cubic Laves phase HfZn$_2$, Zr substitutional on Hf ($\mathrm{Zr_{Hf}}$), 1 of 8 replaced by PBEsol -> lattice parameter a 7.230 Å, ⟨d$_{NN}$⟩ (dopant site, 16-fold coordination) 3.033 Å, per-atom volume change ΔV/V$_0$ 0.272 %
HfSnGe$_2$Si$_2$N$_8$ [P1], neutral Ge vacancy ($\mathrm{V_{Ge}}$) (site 1 of 2), 28-atom simulation cell, with respect to the elemental phases by WC (remark: doubtful: it includes the strain energy of another functional's geometry) -> defect formation enthalpy ΔH$_f$ 6.0 eV